Task: estimate the rMGGAC result for CuF2 [Cmce] (remark: not the ground state).
Answer: magnetic moment per atom 0.3 μB/atom

Q: What does r2SCAN give for AlIn2N2P [Imm2]?
A: The CBM effective mass is 0.09 mₑ.

Task: estimate the AM05 result for Mg₅HgSSe₅ [R3, rhombohedral].
Answer: calculated minimum direct band gap 1.841 eV

Q: What does r2SCAN0 give for tetragonal bismuth titanate (under an applied pressure of 5 GPa) (remark: doubtful: the result may have an error that comes from the set-up or the analysis)?
A: The absorption edge at α = 10 μm⁻¹ is 5.754 eV, the reflectivity at 589 nm is 16.67 %, the RI at 589 nm is 2.380, the RI at 193 nm is 3.590 and the k (193 nm) is 1.080.
Experimentally, Bi4Ti3O12 (phase not stated) at ambient pressure has a refractive index of 2.6725 (at 589 nm).

Task: estimate the r2SCAN result for Cd3HgS4 [Amm2].
Answer: direction-averaged hole mass m_h (harmonic mean) 0.316 mₑ and optical transition energy (median) 5.585 eV

Task: estimate the HISS+SOC result for C₄H₆AuF₆N₂P [Pa3̄, cubic] (uniaxially strained by +2% along [110], zero transverse strain) (remark: doubtful: the cells may differ in a second way, such as a distortion that only some of them made, so their differences needn't come from the stated change).
Answer: calculated E_g 6.1 eV

Task: estimate the PBEsol result for BiSbS₃ [Cc, monoclinic].
Answer: average distance from the S site to the atoms in its nearest-neighbour shell 2.685 Å

Q: What does r2SCAN give for YPt2Ge2 [P4/nmm] (at 3 GPa) (remark: doubtful: it relaxed to a cell whose proportions differ from the given one's by over 8%)?
A: The D(E) averaged from about 0.2 eV below to about 0.2 eV above E_F is 0.496 states/eV per atom.

Q: What does r2SCAN give for Pt₅Cu [P4/mmm, tetragonal]?
A: The cell volume per atom is 15 Å^3/atom.

Q: What does rev-vdW-DF2 give for NbPt₂S₄Te₂ [C2/m, monoclinic]?
A: The heat of formation is -0.4 eV/atom.

Task: estimate the HSE06 result for NbRh₄Al [F4̄3m, cubic].
Answer: calculated E_g 0.0 eV

Task: estimate the r2SCAN result for Mn₂Fe₃In₄ [P3̄m1, trigonal] (under an applied pressure of 12 GPa).
Answer: calculated E_g 0.0 eV

Q: What does MACE-MPA-0 (machine-learned potential) give for MnGaAl₂ [I4/mmm, tetragonal]?
A: The G_H is 64.56 GPa, the Young's modulus (Voigt–Reuss–Hill average) is 157.1 GPa, the elastic stiffness coefficient c11 is 165.4 GPa, the elastic stiffness coefficient c12 is 72.77 GPa, the elastic stiffness coefficient c13 is 36.79 GPa and the elastic stiffness coefficient c33 is 209.0 GPa.

Q: What does PET-OMAD-S (machine-learned potential) give for OsIn₃ [P4₂/mnm, tetragonal]?
A: The B_0 is 106 GPa.

Task: estimate the r2SCAN+D3(BJ) result for WTiSSe₃ [C2/m, monoclinic] (under an applied pressure of 1 GPa).
Answer: unit-cell parameter a 25.77 Å, b lattice parameter 3.306 Å, cell parameter along the c axis 5.815 Å, ρ_calc 6.876 g/cm^3, average distance from each atom to its closest neighbor 2.480 Å and minimum first-shell distance around S 2.412 Å

Task: estimate the PBEsol result for PdAuSb₄ [P4/mmm, tetragonal].
Answer: cell volume per atom 25 Å^3/atom

Q: What does r2SCAN+SOC give for LuIn₂ [P6/mmm, hexagonal]?
A: The cell volume per atom is 24 Å^3/atom.

Task: estimate the PET-OMat-S (machine-learned potential) result for Mo₃MnIr₄ [Cmmm, orthorhombic].
Answer: G_H 155.6 GPa, Young's modulus (Voigt–Reuss–Hill average) 383.5 GPa, Poisson's ratio (Voigt–Reuss–Hill average) 0.233, longitudinal sound velocity v_l (polycrystalline) 5.303 km s⁻¹, transverse wave speed c_T in a polycrystalline solid 3.130 km s⁻¹ and Debye characteristic temperature from elastic data 423.1 K

Q: What does HSE12s give for Th₂FeSnN₂As₂ [P4̄m2, tetragonal]?
A: The calculated E_g is 0.0 eV.

Q: What does MACE-MPA-0 (machine-learned potential) give for Pb₇SnS₆Se₂ [P2/m, monoclinic]?
A: The heat of formation is -0.5 eV/atom.

Task: estimate the r2SCAN+rVV10 result for MnCoNi2 [Pmmm] (-1.5% biaxial strain in the (001) plane).
Answer: magnetic moment per atom 0.0 μB/atom

Q: What does PBEsol give for Fe3Sn4 [C2/m]?
A: The cell volume per atom is 18 Å^3/atom.

Task: estimate the HSE06 result for Y3C2 [R-3m] (on the lattice of Y3O2).
Answer: calculated E_g 0.0 eV

Task: estimate the PBEsol+D3(BJ) result for hexagonal InGaO₃ (applied [11̄00]–[0001] shear of +0.75%).
Answer: calculated minimum direct band gap 1.784 eV
As measured, unstrained InGaO3 (β-Ga2O3 type, C2/m) has a band gap of 3.3 eV (approximate).

Task: estimate the r2SCAN result for Au₂SnBi [P6̄m2, hexagonal] (ordering with P6̄m2 symmetry, 50% of pairs unlike).
Answer: cell volume per atom 24 Å^3/atom

Q: What does PBEsol give for SrAg₃ [P6₃/mmc, hexagonal]?
A: The cell volume per atom is 24 Å^3/atom.

Task: estimate the LDA result for In₃Ga₃PSb₅ [Pmm2, orthorhombic] (ε_biax = -3.6% in the (001) plane, all other strains zero).
Answer: D(E) averaged from about 0.4 eV below to about 0.4 eV above E_F 0.385 states/eV per atom

Task: estimate the PBEsol result for beta-gallium nitride.
Answer: direction-averaged hole mass m_h (harmonic mean) 0.355 mₑ
As measured, GaN (phase not stated) has a hole mass of 0.6 m_e (4 K).

Q: What does HSE06 give for Gd₄BiSbO₄ [P4/mmm, tetragonal]?
A: The heat of formation is -2.8 eV/atom.

Task: estimate the BLYP result for IrAuF6 [R-3].
Answer: maximum local spin moment 0.974 μ_B

Q: What does PBEsol give for dimanganese boride (Mn₂B) [I4/mcm, tetragonal] (uniaxially strained by -3% along [100])?
A: The D(E) averaged from about 0.2 eV below to about 0.2 eV above E_F is 0.820 states/eV per atom, the strain energy per atom is 11.30 meV atom⁻¹ and the σ (uniaxial, tension positive) is -13.93 GPa.

Q: What does PBEsol give for MgCdMn₂Te₄ [R3m, rhombohedral] (remark: not the ground state)?
A: The cell volume per atom is 32 Å^3/atom.